r²SCAN predicts that the vacancy–oxygen complex (V_B–O_N) in h-BN (at the measured lattice, charge -2, C2 symmetry, atom: the defect's O, with 2 B as neighbours) has a bond angle B-O-B of 127 degrees.